DFT results

- GeBi2Te4 (#166), Si-on-Te substitution (3-fold site), 6.25% Si: optB86b-vdW total magnetic moment per cell 0.010 μB, maximum local spin moment 0.001 μB
- K3Na2I5 (Immm), (010) surface, 3.4 Å film: HSE computed minimum direct band gap 4.728 eV